one-shot HSE06 on r2SCAN+rVV10 orbitals and geometries run on a free-standing (111) film of 6 cation layers cut from monoclinic (P21/c) HfO2, bare, doped with 1 Si for Hf per 49 Å² cell, dopants in the outermost cation layer (remark: not checked against measurements) finished: Si incorporation energy with uptake of α-cristobalite SiO2 and release of monoclinic HfO2 = 0.547 eV per Si
one-shot HSE06 on r2SCAN+rVV10 orbitals and geometries run on unsupported 6-cation-layer ZrO2 (101) slab cleaved from the tetragonal P42/nmc phase, Si-doped, 1 Si for Zr per 91 Å² cell, dopants in the second cation plane, bare, 1 × 2 lateral supercell, indexing cell 3.6 × 3.6 × 5.2 Å (remark: not checked against measurements) finished: Si incorporation energy with uptake of α-cristobalite SiO2 and release of monoclinic ZrO2 = 0.721 eV per Si